DFT results

DFT-r2SCAN predicts that DyFe4Be (space group P6/mmm, #191) has a formation energy per atom of -0.04 eV atom⁻¹. DFT-r2SCAN gives CaCuAs2 (space group Pnma, #62) a formation energy per atom of -0.68 eV atom⁻¹. DFT-HSE06 predicts that Mg2TeO5 (space group Cmcm, #63) has a formation energy per atom of -1.94 eV atom⁻¹. DFT-r2SCAN predicts that Ga4GeSb2Te (space group I-42m, #121) has a formation energy per atom of -0.24 eV atom⁻¹. DFT-r2SCAN predicts that Pd5Au2 (space group C2/c, #15) has a formation energy per atom of -0.02 eV atom⁻¹. DFT-r2SCAN gives orthorhombic gadolinium manganite a formation energy per atom of -2.98 eV atom⁻¹. DFT-r2SCAN predicts that Hf3ZrC2 (space group R-3m) has a formation energy per atom of -0.73 eV atom⁻¹. DFT-HSE06 gives Be4Te3Se (space group I-42m) a formation energy per atom of -0.59 eV atom⁻¹. When Y2W3O12 (Pbcn) is measured, the formation enthalpy is -4740 kJ/mol. DFT-r2SCAN predicts that orthorhombic yttrium tungstate has a formation energy per atom of -2.85 eV atom⁻¹. DFT-PBEsol gives La2YSb2 (space group Pnma, #62) a formation energy per atom of -0.95 eV atom⁻¹. DFT-r2SCAN gives AlCr4Se8 (space group F-43m, #216) a formation energy per atom of -0.84 eV atom⁻¹. DFT-r2SCAN predicts that TaGa2 (space group Cmcm, #63) has a formation energy per atom of -0.23 eV atom⁻¹. DFT-r2SCAN predicts that CuTlAs (space group P4/nmm, #129) has a formation energy per atom of -0.02 eV atom⁻¹. DFT-r2SCAN gives Ni2Ga3 (space group P-3m1, #164) a formation energy per atom of -0.43 eV atom⁻¹. DFT-r2SCAN predicts that Rb2Cd3In (space group Pmma, #51) has a formation energy per atom of -0.11 eV atom⁻¹. DFT-r2SCAN gives imiterite Ag2HgS2 a formation energy per atom of -0.17 eV atom⁻¹. DFT-r2SCAN predicts that OsIr3 (space group Pm-3m, #221) has a formation energy per atom of 0.03 eV atom⁻¹. r²SCAN+rVV10 gives Cs2PtI4 (space group P4/mmm, #123) a formation energy per atom of -1.07 eV atom⁻¹. DFT-r2SCAN predicts that Ba7Au5 (space group C2/m) has a formation energy per atom of -0.67 eV atom⁻¹. DFT-r2SCAN gives Mn2Au5 (space group C2/m, #12) a formation energy per atom of -0.26 eV atom⁻¹. As measured, LuN (Fm-3m) has a formation enthalpy of -72.2 kcal/mol (NaCl type). DFT-r2SCAN gives B1 lutetium nitride a formation energy per atom of -2.07 eV atom⁻¹. DFT-r2SCAN predicts that hollandite-type KAlTi3O8 (space group Cm, #8) has a formation energy per atom of -3.19 eV atom⁻¹. DFT-r2SCAN predicts that Sc3Cu4Ge4 (space group Immm, #71) has a formation energy per atom of -0.62 eV atom⁻¹. DFT-r2SCAN predicts that ScTi5N4 (space group C2/m) has a formation energy per atom of -1.64 eV atom⁻¹. DFT-r2SCAN gives AcPt3 (space group Pm-3m) a formation energy per atom of -0.75 eV atom⁻¹. DFT-r2SCAN predicts that Tl2SrSe2 (space group R-3m, #166) has a formation energy per atom of -1.22 eV atom⁻¹. DFT-r2SCAN predicts that Nd2CoAl4Ge2 (space group I4/mmm, #139) has a formation energy per atom of -0.67 eV atom⁻¹. DFT-r2SCAN predicts that Ni2PtGa (space group P4/mmm, #123) has a formation energy per atom of -0.39 eV atom⁻¹. r²SCAN+rVV10 gives Hg2CdZnS4 (space group I-4) a formation energy per atom of -0.53 eV atom⁻¹. HSEsol predicts that Ca5Te4S (space group I-4m2, #119) has a formation energy per atom of -1.68 eV atom⁻¹. DFT-r2SCAN predicts that Gd2NiAs2 (space group P63/mmc, #194) has a formation energy per atom of -1.37 eV atom⁻¹. DFT-r2SCAN predicts that CaGeF6 (space group Fm-3m) has a formation energy per atom of -3.30 eV atom⁻¹.